Computed values

Task: estimate the LDA result for Cs2AgBiCl6 double perovskite ((111) plane strained biaxially by -2.4%).
Answer: harmonic mean of the directional hole effective masses 0.326 m_e, E(ε) − E(0) 4.430 meV per atom and average in-plane stress (σxx + σyy)/2 (tensile > 0) -1.030 GPa

Q: What does r2SCAN give for InGa4Al3N8 [#8]?
A: The harmonic mean of the directional hole effective masses is 0.715 m_e.

Task: estimate the LDA result for ScTaO4 [#115] (pressure: 10 GPa).
Answer: harmonic mean of the directional hole effective masses 1.097 m_e

Q: What does vdW-DF-cx give for CuAlAsCl [#160] ((0001) plane strained biaxially by +1.2%)?
A: The harmonic mean of the directional hole effective masses is 0.383 m_e, the E(ε) − E(0) is 2.262 meV per atom and the average in-plane stress (σxx + σyy)/2 (tensile > 0) is 1.337 GPa.

Measurements on unstrained GaN (wurtzite, P63mc) find a hole mass of 0.8 m_e (approximate).
Task: estimate the LDA result for zinc-blende GaN ((110) plane strained biaxially by +2%).
Answer: harmonic mean of the directional hole effective masses 0.339 m_e, E(ε) − E(0) 11.53 meV per atom and average in-plane stress (σxx + σyy)/2 (tensile > 0) 8.289 GPa

Q: What does r2SCAN give for In3P2As [I-4m2] (+1.6% biaxial strain in the (100) plane, other dimensions held)?
A: The harmonic mean of the directional hole effective masses is 0.092 m_e, the E(ε) − E(0) is 6.348 meV per atom and the average in-plane stress (σxx + σyy)/2 (tensile > 0) is 2.302 GPa.

Q: What does rev-vdW-DF2 give for ordered Sn0.25Ge0.75Se [#6] ([010] axis strained uniaxially by -1.2%)?
A: The harmonic mean of the directional hole effective masses is 0.323 m_e, the E(ε) − E(0) is 0.565 meV per atom and the uniaxial stress (+ tensile, − compressive) is -0.613 GPa.

Task: estimate the LDA result for ordered Ge0.125Si0.875C [#156].
Answer: harmonic mean of the directional hole effective masses 0.640 m_e

Q: What does WC give for MgCdZn2Si2O8 [C2] (-1.5% biaxial strain in the (010) plane) (remark: doubtful)?
A: The harmonic mean of the directional hole effective masses is 4.015 m_e.

Q: What does PBE+D3(BJ) give for massicot (PbO)?
A: The harmonic mean of the directional hole effective masses is 2.092 m_e.

Task: estimate the PBE result for ordered Hf0.5Zr0.5O2 [#7] ((001) plane strained biaxially by -3%) (remark: doubtful).
Answer: harmonic mean of the directional hole effective masses 2.132 m_e

Task: estimate the PBE result for GeSn5N8 [I-4] (remark: doubtful: the gap is so narrow that the bands may be inverted).
Answer: harmonic mean of the directional hole effective masses 1.699 m_e

Task: estimate the PBE result for MgCdZn2O4 [Pm] (+1% biaxial strain in the (100) plane) (remark: doubtful).
Answer: harmonic mean of the directional hole effective masses 0.486 m_e

Task: estimate the LDA result for Y3In5N8 [#35] ((001) plane strained biaxially by +2.4%, remaining dimensions unchanged) (remark: doubtful).
Answer: harmonic mean of the directional hole effective masses 0.522 m_e and E(ε) − E(0) 18.43 meV per atom

Task: estimate the PBE result for ScBN2 [#8] ((001) plane strained biaxially by +1%).
Answer: harmonic mean of the directional hole effective masses 0.882 m_e, E(ε) − E(0) 1.522 meV per atom and average in-plane stress (σxx + σyy)/2 (tensile > 0) 2.647 GPa

Task: estimate the LDA result for MgZn2O3 [#44] (remark: doubtful).
Answer: harmonic mean of the directional hole effective masses 0.681 m_e